DFT results

* strontium metaborate (P21/c, no. 14): DFT-r2SCAN crystal density 4.08 g/cc, energy above the lowest-energy combination of other phases -13 meV per atom, cohesive energy E_c 6.57 eV atom⁻¹
* NaRhGeO4 (P21/m, no. 11): DFT-r2SCAN crystal density 5.15 g/cc, energy above the lowest-energy combination of other phases -7 meV per atom, cohesive energy E_c 4.67 eV atom⁻¹
* DyNiSb2 (P4/nmm, no. 129): DFT-r2SCAN crystal density 8.73 g/cc, energy above the lowest-energy combination of other phases 66 meV per atom, DOS at the Fermi level 0.57 per eV per atom
* Ca3MgNi8O16 (Pm): DFT-r2SCAN crystal density 5.44 g/cc, energy above the lowest-energy combination of other phases 22 meV per atom, cohesive energy E_c 4.92 eV atom⁻¹, DOS at the Fermi level 0.24 per eV per atom
* calcium metaniobate (C2/m, no. 12): DFT-r2SCAN crystal density 4.31 g/cc, energy above the lowest-energy combination of other phases 16 meV per atom, cohesive energy E_c 6.67 eV atom⁻¹ [experimental value: CaNb2O6 (orthorhombic, Pbcn): density = 4.78 g/cm³ (single crystal, X-ray density, X-ray diffraction)]
* HgBeTe2 (I-42d): r2SCAN+rVV10 crystal density 6.97 g/cc, energy above the lowest-energy combination of other phases 13 meV per atom, cohesive energy E_c 2.71 eV atom⁻¹
* TiNbTe3 (Cm, no. 8): r2SCAN+D4 crystal density 6.74 g/cc, energy above the lowest-energy combination of other phases 70 meV per atom, DOS at the Fermi level 0.26 per eV per atom
* Cr3Ni2N (P4132, no. 213): DFT-r2SCAN crystal density 7.38 g/cc, cohesive energy E_c 4.31 eV atom⁻¹, DOS at the Fermi level 0.661 per eV per atom
* Co2Ni13 (P-1): DFT-r2SCAN crystal density 9.26 g/cc, energy above the lowest-energy combination of other phases 8 meV per atom, cohesive energy E_c 4.66 eV atom⁻¹, DOS at the Fermi level 1.03 per eV per atom
* Y4GaN3 (P63/mmc, no. 194): DFT-r2SCAN crystal density 5.64 g/cc, energy above the lowest-energy combination of other phases 83 meV per atom, cohesive energy E_c 5.79 eV atom⁻¹, DOS at the Fermi level 0.22 per eV per atom
* lead iron tantalate (R3, no. 146): r2SCAN+U crystal density 9.55 g/cc
* Zr6InSb (Pm-3, no. 200): DFT-r2SCAN crystal density 7.28 g/cc, energy above the lowest-energy combination of other phases 58 meV per atom, cohesive energy E_c 5.27 eV atom⁻¹, DOS at the Fermi level 0.94 per eV per atom
* Ba2LaAgHf4O12 (Pm, no. 6): DFT-r2SCAN crystal density 8.47 g/cc, energy above the lowest-energy combination of other phases 56 meV per atom, cohesive energy E_c 6.93 eV atom⁻¹
* Na2Pb3Cl8 (C2/m, no. 12): r2SCAN+rVV10 crystal density 4.15 g/cc, energy above the lowest-energy combination of other phases 86 meV per atom, cohesive energy E_c 3.29 eV atom⁻¹
* AlGe2 (Pmma, no. 51): DFT-r2SCAN crystal density 4.60 g/cc, energy above the lowest-energy combination of other phases 41 meV per atom, cohesive energy E_c 3.74 eV atom⁻¹, DOS at the Fermi level 0.17 per eV per atom
* MgSn2As2 (R-3m, no. 166): vdW-DF-cx crystal density 5.74 g/cc, energy above the lowest-energy combination of other phases 18 meV per atom, DOS at the Fermi level 0.24 per eV per atom
* LiBeP (Pnma, no. 62): r2SCAN+rVV10 crystal density 2.10 g/cc, energy above the lowest-energy combination of other phases 16 meV per atom, cohesive energy E_c 3.66 eV atom⁻¹ [experimental value: LiBeP (anti-PbFCl type, P4/nmm): density = 1.98 g/cm³]
* NdBiHf2O7 (Cc, no. 9): DFT-r2SCAN crystal density 8.71 g/cc, energy above the lowest-energy combination of other phases 1 meV per atom
* Li6BP(PO4)2 (Pm): r2SCAN+rVV10 crystal density 2.34 g/cc, energy above the lowest-energy combination of other phases 90 meV per atom, cohesive energy E_c 5.03 eV atom⁻¹
* SnSe (P41212): r2SCAN+rVV10 crystal density 6.14 g/cc, energy above the lowest-energy combination of other phases 13 meV per atom, cohesive energy E_c 3.55 eV atom⁻¹ [experimental value: SnSe (Pnma): cohesive energy = 619 kJ/mol (heats of formation); SnSe (orthorhombic, Pnma): density = 6.18 g/cm³]
* Al6As4O15 (P-1, no. 2): DFT-r2SCAN crystal density 3.61 g/cc, energy above the lowest-energy combination of other phases 30 meV per atom, cohesive energy E_c 5.50 eV atom⁻¹
* Mg3CdS4 (R-3m, no. 166): r2SCAN+rVV10 crystal density 3.60 g/cc, energy above the lowest-energy combination of other phases 24 meV per atom, cohesive energy E_c 3.83 eV atom⁻¹
* CsVO2 (I-42d, no. 122): r2SCAN+U crystal density 4.74 g/cc, energy above the lowest-energy combination of other phases 111 meV per atom
* KLiV2Si4O12 (C2/m, no. 12): r2SCAN+U crystal density 3.21 g/cc, energy above the lowest-energy combination of other phases 2 meV per atom